We ran DFT (r2SCAN) on Ga2SbP in P-4m2 (gap: HSE06, wavelength: 589, thickness: 500) and found that its calculated EP at the smallest direct gap is 3.31 eV.
We ran DFT (r2SCAN) on Gd2Mo3O12 in C2/c and found that its calculated EP at the smallest direct gap is 0.00 eV.
When rhombohedral HgIn₄P₄S in R3m is calculated with r2SCAN+rVV10, the calculated EP at the smallest direct gap is 6.04 eV.
When Bi2O2(TeO3) in Aem2 (gap: HSE06, wavelength: 589, thickness: 500) is calculated with DFT (r2SCAN), the calculated EP at the smallest direct gap is 0.25 eV.
We ran DFT (r2SCAN) on monoclinic Al₂Te₅ in C2/m and found that its calculated EP at the smallest direct gap is 0.08 eV.
We ran r2SCAN+rVV10 on orthorhombic Cs₂LiTaTe₄ in Fddd and found that its calculated EP at the smallest direct gap is 0.19 eV.
We ran DFT (r2SCAN) on orthorhombic Ta₂O₅ in Pmmn and found that its calculated EP at the smallest direct gap is 0.00 eV.
We ran r2SCAN+rVV10 on monoclinic SbAs₃Te₆ in P2₁/m and found that its calculated EP at the smallest direct gap is 0.89 eV.
We ran DFT (r2SCAN) on tetragonal ZrGeO₄ in I4₁/a and found that its calculated EP at the smallest direct gap is 0.01 eV.
When monoclinic InSbS₄ in P2/m (gap: HSE06, wavelength: 589, thickness: 500) is calculated with DFT (r2SCAN), the calculated EP at the smallest direct gap is 0.00 eV.
When trigonal BaBi₂O₆ in P3̄1m is calculated with DFT (r2SCAN), the calculated EP at the smallest direct gap is 0.06 eV.
We ran DFT (r2SCAN) on scheelite-type LiYMo₂O₈ in I4̄ and found that its calculated EP at the smallest direct gap is 0.04 eV.
We ran DFT (r2SCAN) on tetragonal Cu₂BeSiTe₄ in I4̄2m and found that its calculated EP at the smallest direct gap is 1.39 eV.
We ran DFT (r2SCAN) on tetragonal MgCd₄Te₅ in I4̄ and found that its calculated EP at the smallest direct gap is 11.87 eV.
When monoclinic NdSb₃Te₆ in P2₁/m is calculated with DFT (r2SCAN) (remark: 4f levels left out), the calculated EP at the smallest direct gap is 0.01 eV.
When zavaritskite (BiOF) in P4/nmm is calculated with DFT (r2SCAN), the calculated EP at the smallest direct gap is 0.00 eV.
When orthorhombic LiMnSnO₄ in Imma is calculated with r2SCAN+U, the calculated EP at the smallest direct gap is 0.11 eV, the calculated optical absorption edge minus bandgap is 0.16 eV, the birefringence (λ = 589 nm) is 0.475 and the real part of the complex refractive index at 589 nm is 2.04.
We ran DFT (r2SCAN) on triclinic Ba₃Ga₄O₉ in P1̄ and found that its calculated EP at the smallest direct gap is 0.00 eV and its calculated optical absorption edge minus bandgap is 0.29 eV.
We ran DFT (r2SCAN) on jeppeite (K2Ti6O13) in C2/m (gap: HSE06, wavelength: 589, thickness: 500) and found that its calculated EP at the smallest direct gap is 0.05 eV.
We ran r2SCAN+rVV10 on tetragonal NaZn(OH)₃ in P4₂bc (gap: HSE06, wavelength: 589, thickness: 500) and found that its calculated EP at the smallest direct gap is 1.42 eV.
We ran r2SCAN+rVV10 on tetragonal Cu₂HgSiS₄ in I4̄2m and found that its calculated EP at the smallest direct gap is 2.27 eV.
We ran r2SCAN+U on CdNi2TeO6 in R3 (gap: HSE06, wavelength: 589, thickness: 500) and found that its calculated EP at the smallest direct gap is 0.30 eV.
When monoclinic Ca₂AlNbO₆ in P2₁/c is calculated with DFT (r2SCAN), the calculated EP at the smallest direct gap is 0.00 eV.
We ran DFT (r2SCAN) on alpha-SmB₃O₆ (gap: HSE06, wavelength: 589, thickness: 500) (remark: 4f levels left out) and found that its calculated EP at the smallest direct gap is 0.11 eV.